{"formula": "Ti5ZnGa3", "sg": "P63/mcm", "xc": "r2SCAN meta-GGA", "maximum integrated spin magnetization within an atomic sphere [μ_B]": 0.51}
{"formula": "rhombohedral CaRu(BO3)2", "sg": "R-3", "xc": "r2SCAN meta-GGA", "principal component of the electric field gradient at the oxygen site [×10²¹ V/m²]": 7.90, "η of the EFG at O": 0.94, "magnitude of CQ(O) [MHz]": 4.89, "highest O NQR frequency [MHz]": 1.31}
{"formula": "LaPd2Ag3", "sg": "P6/mmm", "xc": "r2SCAN meta-GGA", "Bader volume averaged over La sites [Å^3]": 22.8, "Bader volume averaged over Pd sites [Å^3]": 19.3, "Bader volume averaged over Ag sites [Å^3]": 19.2}
{"formula": "tetragonal CaMn2As2", "sg": "I4/mmm", "xc": "r²SCAN shifted to the HSE06 gap", "n∞": 3.62, "high-frequency dielectric constant": 13.1, "n at 589 nm": 4.00, "long-wavelength refractive-index anisotropy": 0.294, "Δn at 589 nm": 0.715, "energy at which direct absorption first reaches 1 per micrometre [eV]": 1.30}
{"formula": "YAu2Al3", "sg": "C2/m", "xc": "r2SCAN meta-GGA", "ΔEf [eV/atom]": -0.69}
{"formula": "KSbS2", "sg": "C2/c", "xc": "r²SCAN+rVV10", "Bader volume averaged over K sites [Å^3]": 21.1, "Bader volume averaged over Sb sites [Å^3]": 27.2, "Bader volume averaged over S sites [Å^3]": 33.1}
{"formula": "Ca6Ag16N", "sg": "Im-3m", "xc": "r2SCAN meta-GGA", "ε″ (interband, 3 eV)": 3.5, "ε″ (interband, 5 eV)": 4.2}
{"formula": "cattierite (CoS2)", "xc": "r2SCAN meta-GGA", "real part of the dielectric function at 633 nm": 13, "dielectric loss factor ε″ at 633 nm wavelength": 6.6}
{"formula": "NbW7", "sg": "P4/mmm", "xc": "r2SCAN meta-GGA", "plasma energy ħω_p [eV]": 6.10, "r.m.s. Fermi speed [×10⁵ m/s]": 8.64, "product of electrical resistivity ρ and carrier mean free path λ [×10⁻¹⁶ Ω m²]": 13.1, "smallest intraband plasma frequency [eV]": 6.09, "largest principal plasma frequency [eV]": 6.12, "ρ0λ along the best axis [×10⁻¹⁶ Ω m²]": 12.3}
{"formula": "monoclinic Tl3Cd2UTe6", "sg": "C2/m", "xc": "r²SCAN+rVV10", "absolute value of the spin moment μS at the U site (SOC included) [μ_B]": 1.66}
{"formula": "InTi2F8", "sg": "Immm", "xc": "r²SCAN+U", "principal component of the electric field gradient at the indium site [×10²¹ V/m²]": -1.84, "η of the EFG at In": 0.26, "magnitude of CQ(In) [MHz]": 34.3, "highest In NQR frequency [MHz]": 5.69, "principal component of the electric field gradient at the titanium site [×10²¹ V/m²]": 0.42, "η of the EFG at Ti": 0.19}
{"formula": "orthorhombic SrAu5Ge2", "sg": "Immm", "xc": "r2SCAN meta-GGA", "C_abs/V of a small sphere in water (400–700 nm) [μm²/μm³]": 20, "C_abs/V of a small sphere in water (700–1350 nm) [μm²/μm³]": 5.9}
{"formula": "Ni3Sn-type Ni3In", "xc": "r2SCAN meta-GGA", "11 component of the elastic stiffness tensor in Voigt notation [GPa]": 245, "12 component of the elastic stiffness tensor in Voigt notation [GPa]": 134, "13 component of the elastic stiffness tensor in Voigt notation [GPa]": 109, "33 component of the elastic stiffness tensor in Voigt notation [GPa]": 312, "44 component of the elastic stiffness tensor in Voigt notation [GPa]": 61.7}
{"formula": "triclinic TaS2BrCl", "sg": "P-1", "xc": "r²SCAN+rVV10", "E_hull [meV per atom]": 25, "cohesive energy Ec [eV/atom]": 4.54, "density ρ [g/cm^3]": 5.21, "formation enthalpy with spin-orbit coupling [eV/atom]": -1.081}
{"formula": "Ca2Au6Ga", "sg": "P-3m1", "xc": "r2SCAN meta-GGA", "11 component of the elastic stiffness tensor in Voigt notation [GPa]": 105, "12 component of the elastic stiffness tensor in Voigt notation [GPa]": 81.9, "13 component of the elastic stiffness tensor in Voigt notation [GPa]": 90.4, "33 component of the elastic stiffness tensor in Voigt notation [GPa]": 111, "44 component of the elastic stiffness tensor in Voigt notation [GPa]": 18.5, "14 component of the elastic stiffness tensor in Voigt notation [GPa]": 8.2}
{"formula": "orthorhombic Ca2Pt4Zn5", "sg": "Fmmm", "xc": "r2SCAN meta-GGA", "L* (CIELAB colour)": 81, "a* value": 1, "b* (CIELAB color)": 6, "CIELAB chroma": 6}